At the r2SCAN level, the W-H pair (W_Hf–H_i) in ordered Hf0.5Zr0.5O2 (space group No. 7) (N↑ − N↓ equivalent to 2 μB at q = +1 and 1 μB at q = 0, higher-lying local minimum at q = +1) (remark: a lower electronic state was found; such energies were too low in their lab check) shows a vertical photoionization energy for electron emission from charge state 0 of 4.40 eV.
According to HISS, the Ba-vacancy pair (Ba_Hf–v_O) in monoclinic HfO2 (3-fold Hf-coordinated O site, mean distance 2.08 Å, total magnetic moment 1 μB for q = -1 and 0 μB for q = -2) (remark: such values missed their lab check) has a vertical photoionization energy for electron emission from charge state -2 of 1.75 eV.
According to r2SCAN, Zn replacing Ga (Zn_Ga) in β-Ga2O3 (space group No. 12) (Ga site surrounded by 4 O atoms averaging 1.84 Å away, m_tot(q = +1) = 2 μB, m_tot(q = 0) = 1 μB, q = 0 not in its ground-state configuration) (remark: one charge would lose its carrier to a band; the host also self-traps holes; such energies were too low in their lab check) has a vertical photoionisation energy for hole release from charge state +1 of 0.73 eV.
According to HISS, Fe replacing Ti (Fe_Ti) in rutile TiO2 (space group No. 136) (spin magnetic moments of 4 and 5 μB in charge states 0 and -1, respectively) (remark: a lower electronic state was found; depends on the cell's size; the host also self-traps holes; such values missed their lab check) has a vertical photoionisation energy for hole release from charge state 0 of 2.15 eV.
At the HISS level, the Ge-H pair (Ge_Si–H_i) in beta-Si3N4 (N↑ − N↓ equivalent to 1 μB at q = -2 and 0 μB at q = -3, higher-lying local minimum at q = -2) (remark: it has rearranged away from the named sites; one charge is never the lowest (negative U); the pair isn't bound at some charges; such values missed their lab check) shows a vertical photoionization energy for electron emission from charge state -3 of 3.00 eV and a vertical emission energy for radiative capture of a hole by the defect in charge state -3 of 3.63 eV.
According to r2SCAN, the Ca-Mn pair (Ca_Ga–Mn_Ga) in alpha-GaN (spin magnetic moments of 4 and 5 μB in charge states -1 and -2, respectively) (remark: the pair isn't bound at some charges; such energies were too low in their lab check) has a vertical photoionization energy for electron emission from charge state -2 of 0.78 eV and a vertical emission energy for radiative capture of a hole by the defect in charge state -2 of 1.59 eV.
At the DD-r²SCAN level, the S-N pair (S_C–N_i) in 4H-SiC (hexagonal C site, spin moment 0 μB in charge state +1 and 1 μB in charge state 0, metastable in charge state 0) (remark: one charge is never the lowest (negative U); such values missed their lab check) shows a vertical photoionization energy for electron emission from charge state 0 of 1.19 eV and a vertical emission energy for radiative capture of a hole by the defect in charge state 0 of 2.31 eV.
According to HSE06, Cl replacing N (Cl_N) in wurtzite AlN (spin magnetic moments of 0 and 1 μB in charge states 0 and -1, respectively) (remark: such energies were too low in their lab check) has a vertical photoionization energy for electron emission from charge state -1 of 1.01 eV and a vertical emission energy for radiative capture of a hole by the defect in charge state -1 of 4.58 eV.
At the HISS level, W replacing Ti (W_Ti) in antiferrodistortive SrTiO3 (spin magnetic moments of 0 and 1 μB in charge states +2 and +1, respectively) (remark: depends on the cell's size; may include a distortion of the host itself; such values missed their lab check) shows a vertical photoionization energy for electron emission from charge state +1 of 1.44 eV and a vertical emission energy for radiative capture of a hole by the defect in charge state +1 of 2.62 eV.
According to HSE06, Ni replacing Zr (Ni_Zr) in monoclinic ZrO2 (space group No. 14) (N↑ − N↓ equivalent to 2 μB at q = +2 and 1 μB at q = +1, higher-lying local minimum at q = +2) (remark: the same atoms are lower as another defect; the host also self-traps holes; such energies were too low in their lab check) has a vertical photoionisation energy for hole release from charge state +2 of 1.51 eV.
At the HSE06 level, the Ge-Na pair (Ge_Si–Na_i) in alpha-quartz SiO2 (space group No. 154) (N↑ − N↓ equivalent to 0 μB at q = +1 and 1 μB at q = 0, higher-lying local minimum at q = 0) (remark: one charge is never the lowest (negative U); such energies were too low in their lab check) shows a vertical photoionization energy for electron emission from charge state 0 of 4.29 eV and a vertical emission energy for radiative capture of a hole by the defect in charge state 0 of 3.53 eV.
According to r2SCAN, a vacancy of In next to a vacancy of O in bixbyite In2O3 (space group Ia-3) (on the In site with 6 O neighbours at a mean 2.19 Å, net spin 1 μB at charge 0 and 0 μB at charge -1) (remark: one charge is never the lowest (negative U); such energies were too low in their lab check) has a vertical photoionization energy for electron emission from charge state -1 of 1.44 eV.